Simulation summary

| crystal | case | functional | remark | mid-film out-of-plane polarization as a fraction of the bulk value [%] |
|---|---|---|---|---|
| a shorted capacitor of polar (Pca21) ZrO2 (001) between Ti-ended TiN(111) electrodes | 8 cation planes thick, rock-salt TiN strained to fit the film, abrupt single-domain model, polarization counted from cubic fluorite, with 1/2 O removed for each outermost cation at its top interface, polarized toward the top interface | r2SCAN+rVV10 | not checked against measurements; a band edge is near the Fermi level in r2SCAN+rVV10, so carriers may spill into the film | 85 |